Simulation summary

compound; symmetry; case; functional; theoretical band gap [eV]
trigonal CGe5Si10; P3m1, trigonal; (0001) plane strained biaxially by +2%, remaining dimensions unchanged; rMS-RPBEl; 0.00
hexagonal HfPdSb; P-62m, hexagonal; (0001) biaxial strain, ε = +0.5%; PBEsol+DMFT; 0.00